initially bare Nb(110), after adsorbing 1.1 H per nm², 0.92 nm² cell
functional: rev-vdW-DF2//r2SCAN+rVV10
remark: r2SCAN+rVV10 missed its lab check on level shifts
work function (WF): 4.70 eV
modification-induced work function change, ΔΦ: -0.02 eV

rhenium in P63/mmc, self-supporting film (orientation (10-10), thickness 1.19 nm), 10 atomic layers, both faces Re-terminated and cut 0.80 Å above the next layer
functional: r2SCAN meta-GGA
remark: this method missed its lab check on elements' work functions
WF: 4.71 eV

Al3 Pd2 in P-3m1, freestanding [0001]-oriented nanowire, 1.25 nm in diameter,, 40 atoms per repeat, as Al24Pd16
functional: r2SCAN meta-GGA
remark: this method missed its lab check on elements' work functions
WF: 4.61 eV

bare TaN(100) in the cubic structure following hydrogen adsorption, 10.4 × 10¹⁴ cm⁻² H added, 0.77 nm² cell
functional: RPBE//r2SCAN+rVV10
remark: a rebuilt layer, which a real surface needn't reach; the slab may be too thin; the starting surface has a lower form
work function (WF): 3.63 eV
modification-induced work function change, ΔΦ: 0.69 eV

tungsten silicide in I4/mmm, self-supporting film (orientation (110), thickness 1.14 nm), 5 atomic layers, with 5.6 O atoms/nm² adsorbed in an ordered layer on the top face
functional: PBEsol on rescaled r2SCAN geometries
remark: this method missed its lab check on elements' work functions
work function Φ averaged over both faces: 4.62 eV

tantalum disilicide in P6222, freestanding [10-10]-oriented nanowire, 0.97 nm in diameter,, 42 atoms per repeat, as Ta14Si28
functional: r2SCAN meta-GGA
remark: this method missed its lab check on elements' work functions; partly reconstructed from the ideal cut
WF: 4.38 eV

Al1 Sc1 in Pm-3m, freestanding [110]-oriented nanowire, 1.36 nm in diameter,, 36 atoms per repeat, as Al18Sc18
functional: RPBE on rescaled r2SCAN geometries
remark: this method missed its lab check on elements' work functions
WF: 3.43 eV

F-covered NiAl(100) surface with Al termination (atomic F adlayer), 1.0 nm² cell
functional: rev-vdW-DF2
surface work function at 8.0 adsorbates/nm²: 5.57 eV
mean atoms-in-molecules (Bader) net charge per adsorbate at 8.0 per square nanometre: -0.91 e
surface work function at 10.0 adsorbates/nm²: 5.18 eV
mean atoms-in-molecules (Bader) net charge per adsorbate at 10.0 per square nanometre: -0.93 e
surface work function at 12.1 adsorbates/nm²: 5.90 eV
mean atoms-in-molecules (Bader) net charge per adsorbate at 12.1 per square nanometre: -0.91 e

an adlayer of atomic H on Al/Cu-terminated η2-CuAl(001) (axes b < c < a), 1.23 nm² cell
functional: rev-vdW-DF2
remark: the surface itself rearranges
surface work function at 20.3 adsorbates/nm²: 5.25 eV
mean atoms-in-molecules (Bader) net charge per adsorbate at 20.3 per square nanometre: -0.61 e

CoSi in P213, free-standing 0.62 nm thick (110) film, 12 atomic layers, both faces Si-terminated and cut 0.58 Å above the next Co/Si layer, with 3.7 O atoms/nm² adsorbed in an ordered layer on the top face
functional: r2SCAN meta-GGA
remark: this method missed its lab check on elements' work functions; magnetic here, unlike the bulk, perhaps spuriously
work function Φ averaged over both faces: 5.47 eV

clean CoSi2(111) (Si-Co-Si trilayer at the surface) after uptake of 16.4 Br/nm², 1.10 nm² cell
functional: r2SCAN+rVV10
remark: a rebuilt layer, which a real surface needn't reach; r2SCAN+rVV10's magnetism here may be an artefact
work function (WF): 5.08 eV
modification-induced work function change, ΔΦ: -0.25 eV

Ir(111) surface carrying 23.6 adsorbed oxygen atoms per nm², with no termination before adsorption, 0.76 nm² cell
functional: RPBE//r2SCAN+rVV10
remark: a rebuilt layer, which a real surface needn't reach; r2SCAN+rVV10 missed its lab check on level shifts; r2SCAN+rVV10's magnetism here may be an artefact
work function (WF): 5.49 eV
modification-induced work function change, ΔΦ: 0.13 eV

Ru(10-10) surface carrying 13.1 adsorbed hydrogen atoms per nm², with no termination before adsorption, 0.92 nm² cell
functional: r2SCAN+rVV10
remark: r2SCAN+rVV10's magnetism here may be an artefact; this method missed its lab check on level shifts
work function (WF): 5.47 eV
modification-induced work function change, ΔΦ: 0.61 eV

Al3 Ru2 in I4/mmm, self-supporting film (orientation (110), thickness 0.44 nm), 2 atomic layers
functional: r2SCAN meta-GGA
remark: this method missed its lab check on elements' work functions; magnetic here, unlike the bulk, perhaps spuriously
WF: 4.67 eV

Ni2Al3 in P-3m1, free-standing 0.47 nm diameter [10-10] nanowire, 9 atoms per repeat, as Al5Ni4
functional: RPBE on rescaled r2SCAN geometries
remark: this method missed its lab check on elements' work functions; partly reconstructed from the ideal cut
WF: 4.09 eV

initially bare Rh(100), after adsorbing 20.9 F per nm², 1.15 nm² cell
functional: r2SCAN+rVV10
remark: a rebuilt layer, which a real surface needn't reach; its electronic state is in doubt; r2SCAN+rVV10's magnetism here may be an artefact; this method missed its lab check on level shifts
work function (WF): 8.58 eV
modification-induced work function change, ΔΦ: 3.38 eV

Al1 Os1 in Pm-3m, freestanding [100]-oriented nanowire, 1.17 nm in diameter,, 24 atoms per repeat, as Al12Os12
functional: RPBE on rescaled r2SCAN geometries
remark: this method missed its lab check on elements' work functions
WF: 4.64 eV

Pd(111) surface carrying 7.6 adsorbed chlorine atoms per nm², with no termination before adsorption, 0.79 nm² cell
functional: rev-vdW-DF2//r2SCAN+rVV10
remark: its electronic state is in doubt; r2SCAN+rVV10 missed its lab check on level shifts; r2SCAN+rVV10's magnetism here may be an artefact
work function (WF): 6.22 eV
modification-induced work function change, ΔΦ: 0.72 eV

surface-bound CH3CH(CH2)CH3 on the mixed Al/Ru-terminated (110) plane of RuAl, 1.01 nm² cell
functional: rev-vdW-DF2
remark: a forced packing, past saturation
surface work function at 5.9 adsorbates/nm²: 3.89 eV
mean atoms-in-molecules (Bader) net charge per adsorbate at 5.9 per square nanometre: -0.34 e
surface work function at 6.9 adsorbates/nm²: 3.83 eV
mean atoms-in-molecules (Bader) net charge per adsorbate at 6.9 per square nanometre: -0.34 e
surface work function at 7.9 adsorbates/nm²: 3.53 eV
mean atoms-in-molecules (Bader) net charge per adsorbate at 7.9 per square nanometre: -0.29 e

Pt2Si in I4/mmm, free-standing 0.81 nm thick (112) film, 4 atomic layers
functional: r2SCAN meta-GGA
remark: this method missed its lab check on elements' work functions
WF: 5.27 eV

Au(111) surface carrying 6.9 adsorbed oxygen atoms per nm², with no termination before adsorption, 0.87 nm² cell
functional: rev-vdW-DF2//r2SCAN+rVV10
remark: a rebuilt layer, which a real surface needn't reach; r2SCAN+rVV10 missed its lab check on level shifts
work function (WF): 6.50 eV
modification-induced work function change, ΔΦ: 1.06 eV

initially bare NiSi(010), in the setting Pnma, whose b is the shortest axis, after adsorbing 7.1 N per nm², 1.13 nm² cell
functional: r2SCAN+rVV10
remark: a rebuilt layer, which a real surface needn't reach; the starting surface has a lower form
work function (WF): 4.79 eV
modification-induced work function change, ΔΦ: 0.01 eV